LaPtGa2Al [Imm2], (100) surface, 12.8 Å film / rev-vdW-DF2 (remark: doubtful: it includes the strain energy of another functional's geometry) / surface energy: 1.39 J/m²
Cu₂HgSiS₃Se [Cm, monoclinic], (010) slab, 11.6 Å film / HSE12s+SOC (remark: doubtful: it includes the strain energy of another functional's geometry) / surface energy: 0.42 J/m²
MoSi2-type Au₂Al, (100) slab, 8.3 Å film / PBEsol / surface energy: 1.40 J/m²
RuCoAl intermetallic [Cmcm, orthorhombic], (001) slab, 8.5 Å film / LDA (remark: doubtful: it includes the strain energy of another functional's geometry) / surface energy: 2.37 J/m²